At the EAM (force field) level, a CuAg<sub>7</sub>(110) slab in P4/mmm (film 8.1 angstroms in thickness) shows a surface energy per unit area of 0.96 J/m2.
At the r2SCAN level, In<sub>P</sub> (site 2 of 5) in beryllium diphosphide in C2/c (1 in every 32 substituted) shows a lattice parameter a of 10.07 Å, a b of 10.19 Å, a unit cell dimension c of 7.964 Å, a ⟨d⟩ from the doped site to its 4 NNs of 2.500 Å and a relative change in volume per atom of 1.810 %.
According to LDA, a PtTa(101) slab in P4/mmm (film 9.2 angstroms in thickness) has a density of electronic states g(E) within roughly 0.2 eV on either side of the Fermi level of 0.777 states/eV per atom.
At the r2SCAN level, NiCo<sub>2</sub>Ru in P-6m2 shows a cell volume per atom of 11.6 Å³ per atom.
At the HISS+SOC level, an AgBaSbSe<sub>3</sub>(110) slab in P2<sub>1</sub>/m (film 11.3 angstroms in thickness) (remark: doubtful: it includes the strain energy of another functional's geometry) shows a surface energy per unit area of 0.33 J/m2.
At the r2SCAN level, a Sc<sub>4</sub>AsTe<sub>3</sub>(100) slab in I4/mmm (film 14.2 angstroms in thickness) shows an avg. NN distance r<sub>NN</sub> of 2.764 Å, a distance between the top and bottom atomic planes of the slab of 12.18 Å and a min. internuclear distance of 2.608 Å.
At the r2SCAN level, W<sub>Co</sub> (6-fold site) in Co<sub>7</sub>Hf<sub>4</sub>Ge<sub>6</sub> in Im-3m (1 in every 14 substituted) shows a lattice parameter a of 7.818 Å, a ⟨d⟩ from the doped site to its 6 NNs of 2.564 Å and a relative change in volume per atom of 1.488 %.
At the PBEsol level, Ta<sub>Ga</sub> in wurtzite gallium(III) phosphide in P6<sub>3</sub>mc (1 in every 18 substituted) shows a computed HOMO-LUMO gap of 0.044 eV.
At the PET-MAD-S 1.6 (machine-learned potential) level, a neutral S interstitial in In3GaS4Te2 in Cm (30-atom cell, from the pure elements) shows an energy of formation of 0.18 eV.
At the PBEsol level, Ru<sub>3</sub>V<sub>2</sub>Zr in P4/mmm shows a cell volume per atom of 14.4 Å³ per atom.
At the r2SCAN level, the (100) surface of AuCu5 in Cmmm (5.5 Å film) shows a density of electronic states g(E) within roughly 0.2 eV on either side of the Fermi level of 0.383 states/eV per atom.
According to HISS, a zinc tungstate(010) slab in P2<sub>1</sub>/c (film 4.7 angstroms in thickness) has an EA of 3.64 eV.
At the HSE06 level, Ni<sub>5</sub>Ta in Cmmm shows a density of electronic states g(E) within roughly 0.2 eV on either side of the Fermi level of 0.425 states/eV per atom.
According to rev-vdW-DF2, an IrTi<sub>4</sub>Zr(100) slab in C2/m (film 8.1 angstroms in thickness) has a density of electronic states g(E) within roughly 0.2 eV on either side of the Fermi level of 1.394 states/eV per atom.
According to HSE06, magnesium hexafluorotitanate in P-31c has a computed maximum gap around the Fermi energy of 6.966 eV and a computed HOMO-LUMO gap of 6.966 eV.
According to vdW-DF2, Re<sub>Mo</sub> (12-fold site) in Al<sub>8</sub>Mo<sub>3</sub> in C2/m (1 in every 9 substituted) has a density of electronic states g(E) within roughly 0.4 eV on either side of the Fermi level of 0.241 states/eV per atom.